Simulation summary

[DFT-r2SCAN] single Sc impurity atom in amorphous BN with sp² bonding, cell average, taking the minimum-energy configuration from each cell (remark: not checked against measurements; the glass is a bond-switching model; the guest binds to a flaw of the glass in some cells; an electronic state is unsure; charge or spin leaves the guest in some cells; inside a band): (2+/+) level relative to the valence band maximum = -0.02 eV